1. MoVS4 (P-6m2, hexagonal): rVV10 net magnetic moment 0.14 μB per atom
2. TaMo4 (R-3m): DFT-HSE06 lowest optical phonon at the zone centre (negative if imaginary) 185.0 cm⁻¹
3. Zr3Ta6B2C (C2/m): DFT-r2SCAN density of states within about 0.4 eV of the Fermi level 0.591 states/eV per atom, highest zone-centre vibration of the computed cell 728.5 cm⁻¹, energy of mixing from ZrTa2C and ZrTa2B in the Cmmm structure -9.017 meV/atom
4. MgHgS2 (Cm): DFT-r2SCAN volume 22.2 Å³ per atom